Computed values

β-Ga₂O₃, Mg at the Ga position complexed with Be at the Ga position (MgGa–BeGa), charge state -1, total spin 1/2, Ga sites with CN = 4 (avg. Ga–O 1.84 Å) and CN = 6 (avg. 2.00 Å), point group ≈ C1
functional: PBEsol on HSE06 geometries
total beryllium spin population: -0.01 electrons
total gallium spin population: -0.01 electrons
total magnesium spin population: 0.00 electrons
total oxygen spin population: 1.02 electrons